Calculated properties

Li2MnN2 (space group Ibam) was studied in r2SCAN+rVV10, where its density equals 3.24 g/cm³ and its cohesive energy equals 3.93 eV/atom. LiV4O8 (space group Cc) was studied in r2SCAN+U, where its density equals 4.61 g/cm³ and its energy above competing phases equals 67 meV/atom. Within r2SCAN+U, Mg2Cr(PO4)2 (space group P2_1/c) is found to have a density of 2.82 g/cm³ and an energy above competing phases of 26 meV/atom. As measured, AgBiS2 (matildite, P-3m1) has a density of 6.9 g/cm³. silver bismuth sulphide (space group Fd-3m) was studied in PBE, where its density equals 6.98 g/cm³ and its cohesive energy equals 3.03 eV/atom.